Computed values

formula & space group & case & method & remark & result & lab value \\
\hline
Al2NP & R3m & (11-20) surface, 5.2 Å film & PBEsol & - & VBM depth below vacuum 5.22 eV & - \\
Ag₂O₃ & Fdd2 & neutral oxygen-site vacancy (V_O) (2-fold site), cell size N_atoms = 30 & r2SCAN+D3(BJ) & - & calculated largest spacing between adjacent energy levels near the Fermi level 0.406 eV; calculated HOMO-LUMO gap 0.406 eV & - \\
Hf3CN2 & Immm & - & PET-OMat-S (machine-learned potential) & - & v_t (polycrystal) 3.447 km/s; Θ_D (elastic) 497.3 K & - \\
NbWS₄ & P6̄m2 & neutral niobium-site vacancy (V_Nb), relative to the pure elements, supercell of 24 atoms & PBE+D3(BJ) & - & E_form 5.74 eV & - \\
ordered CsCl₀.₅I₀.₅ & R3̄m & neutral cesium-site vacancy (V_Cs), cell size N_atoms = 28 & LDA & - & net spin magnetic moment per cell 0.996 Bohr magnetons; maximum site-projected spin moment 0.144 Bohr magnetons & - \\
ordered W₀.₇₅Mo₀.₂₅Si₂ & Pmmm & neutral tungsten-site vacancy (V_W) (site 1 of 2), relative to the pure elements, supercell of 24 atoms & PBE & - & E_form 3.17 eV & - \\
SnSi₂ & Imma & - & PET-MAD-S 1.6 (machine-learned potential) & - & E_form 0.14 eV per atom & - \\
K₄ZnCSe & R3m & - & PBE & doubtful & electronic DOS in a window of about ±0.2 eV centered on the Fermi energy 0.082 states/eV per atom & - \\
CrGeTe₂ & Pnnm & (100) surface plane, 13.6 Å thick film & LDA & - & electron work function 4.60 eV & - \\
HfSi4C5 & I-4 & N substituting for C (next to 4 Si), 1 in 20 & r2SCAN & - & a 7.060 angstrom; unit cell dimension c 4.519 angstrom; mean dopant–neighbour distance over the 4 closest atoms 1.936 angstrom; change in cell volume per atom -0.579 % & - \\
YGaO₃ & R3c & - & PBEsol & - & volume 11.2 Å3/atom & - \\
CrBO₃ & R3̄c & substitutional tin on the chromium site (Sn_Cr), 1 in every 8 substituted & PBEsol & - & substitutional energy 2.41 eV & - \\
TaNb2N3 & R32 & - & PBE & - & volume 10.9 Å3/atom & - \\
ZrSnS₄ & P2/m & two-dimensional crystal, 3L & rVV10 & - & cleavage energy E_cl 0.38 J/m² & - \\
Si3C & Pmn21 & (100) surface, 10.0 Å film & r2SCAN & - & conduction band minimum below the vacuum level 4.42 eV & - \\
stishovite (SiO2) & P42/mnm & (110) surface, 5.9 Å film & HSE06@PBE & - & VBM depth below vacuum 9.51 eV & SiO2 (amorphous): ionisation energy 9.4 eV \\
HfSe₂ & - & substitutional phosphorus on the selenium site (P_Se) in a sheet, doped with 5.56% phosphorus & LDA & - & electronic DOS in a window of about ±0.4 eV centered on the Fermi energy 0.238 states/eV per atom & - \\
Sr₂ZrTiO₆ & I4/m & (100) surface plane, 5.6 Å thick film & PBE & - & conduction band minimum below the vacuum level 1.36 eV & - \\
InGa₂AlSb₄ & Cm & - & PBE & - & crystallographic density D_x 5.048 g/cm³; mean nearest-neighbour distance 2.707 angstrom; a 14.82 angstrom; b 4.469 angstrom; unit cell dimension c 7.751 angstrom; β (conventional cell) 99.99 ° & - \\
alpha-WSi₂ & - & (001) surface plane, 3.9 Å thick film & AM05 & - & electron work function 4.44 eV & WSi2 (I4/mmm): work function 4.7 eV (300 K) \\
tetragonal GeS2 & I-42d & (110) surface, 5.9 Å film & PET-OMat-S (machine-learned potential) & - & specific surface energy 0.46 J/m² & - \\
In3NPSb & P3m1 & (11-20) surface, 4.0 Å film & r2SCAN & doubtful: it includes the strain energy of another functional's geometry & specific surface energy 0.26 J/m² & - \\
aragonite-type LaBO₃ & - & - & PBE+D3 & doubtful: it includes the strain energy of another functional's geometry & E_form -3.15 eV per atom & - \\
FeCoPt & Imm2 & (100) surface plane, 3.9 Å thick film & PBEsol & - & electronic DOS in a window of about ±0.2 eV centered on the Fermi energy 1.254 states/eV per atom; spin polarization P close to the Fermi level -67.35 %; maximum site-projected spin moment 2.987 Bohr magnetons & - \\